rev-vdW-DF2 run on Al(CH3CH(CH2)CH3)I adsorbed on Al-terminated θ-CuAl2(001) finished: shortest Al(adsorbate)–Al(surface) bond length = 2.60 Å, smallest bond length between I of the adsorbate and Al of the surface = 2.79 Å, length of the Al–C bond in the adsorbed state = 2.00 Å, largest C-C bond length inside the adsorbate = 1.54 Å, length of the Al–I bond in the adsorbed state = 2.73 Å
rev-vdW-DF2 run on AlH(N(CH3)3) adsorption on Al/Sc-terminated Al3Sc(111) finished: shortest Al(adsorbate)–Al(surface) bond length = 2.56 Å, smallest bond length between Al of the adsorbate and Sc of the surface = 2.65 Å, smallest bond length between H of the adsorbate and Sc of the surface = 2.13 Å, length of the Al–N bond in the adsorbed state = 2.01 Å, length of the C–N bond in the adsorbed state = 1.49 Å, length of the Al–H bond in the adsorbed state = 1.68 Å